Computed values

According to rev-vdW-DF2, the NH2 adsorbate on Ru(10-11) has a smallest bond length between N of the adsorbate and Ru of the surface of 2.08 Å and a N-H bond length of the adsorbed species of 1.02 Å. At the HSE06-D3(BJ)//r²SCAN+rVV10 with a CCSD(T) cluster correction level, the reaction SiH2Cl2(g) → SiHCl2* + H* (dissociative adsorption) at two bonded surface atoms (bare Ge and bare Ge) on otherwise hydrogen-covered silicon (110) surface (lateral cell area of 1.25 nm²) (remark: r2SCAN+rVV10 missed its lab check on barriers) shows an activation energy from the adsorbed state of 0.78 eV, a ΔETS with reactants at infinite separation as reference of 0.34 eV, a barrier for the reverse reaction of 2.30 eV and an overall energy barrier (largest rise from any state to a later one) of 0.78 eV. According to rev-vdW-DF2//r²SCAN+rVV10, the reaction [C5H7O2]* + Mo(NtBu)2(NMe2)2 → NMe2* + [C5H7O2]Mo(NtBu)2(NMe2) (Mo(NtBu)2(NMe2)2 = bis(tert-butylimido)bis(dimethylamido)molybdenum) at a full inhibitor layer of acetylacetone (enol) (bound by Hacac + OH* → C5H7O2* + H2O; 3.6 per nm²) on amorphous Al2O3 with 7.2 OH per nm² (1.11 nm² cell) (remark: not checked against measurements; a lower path may exist; crowded by its periodic images; from a constrained structure, not a true saddle; one patch of a glass that a learned potential made; the slab has a lower form) has an activation barrier from the adsorbed state of 6.42 eV. At the rev-vdW-DF2 level, H abstraction from adsorbed cyclopentadiene by the Rh(111) surface to form Cp(ads) and H(ads) (remark: this method missed its lab check) shows a barrier height from the adsorbed reactant to the transition state of 0.27 eV and a transition-state energy referenced to the vapor-phase reactant of -2.02 eV. At the CCSD(T)//PBE0-D3(BJ) level, the gas-phase reaction VOBr3 → VOBr2 + Br shows a ΔH_diss(298 K) of the bond of 261.6 kJ/mol. According to RPBE//rev-vdW-DF2, CH2CH2OH adsorbed on Mo(110) with an F precoverage of 10.7 nm⁻² (lateral cell area: 1.12 nm²) (remark: the same calculation in rev-vdW-DF2 missed its lab check on clean surfaces; the layer has a lower arrangement that the search missed) has an E_f [CH4(g)/H2O(g)/H2(g) reference] of 2.19 eV and an E_ads − E_ads(clean surface), positive if weaker of 0.00 eV. At the rev-vdW-DF2 level, a V_Se+V_Se pair on adjacent sites of one surface sublayer in unsupported monolayer 1T-PtSe2 (remark: depends on the cell's size; not checked against measurements) shows an association energy (energy cost of separating the pair) for neutral defects of -0.07 eV. According to r²SCAN, a Zn atom (neighbours O at 1.98, 2.03, 2.07, 2.16 and 2.45 Å; nearest metal Ga at 2.91 Å; 2.51 Å from the defect) at interstitial H (charge +1; as a hydroxyl; nearest metals In at 2.5 Å, Zn at 2.5 Å, Zn at 2.7 Å, Zn at 2.7 Å and In at 2.7 Å) in amorphous InGaZnO4 (cooled at 270 K/ps) (remark: not checked against measurements; a learned potential made the glass; without the cell's charged background, about 0.2 eV higher per unit of positive charge; with the core hole its sign may differ) has a Zn 1s BE shift (initial state only) vs. mean Zn BE of the defect-free film of 0.67 eV and a change in the atom's initial-state Zn 1s binding energy on introducing the defect of 0.33 eV.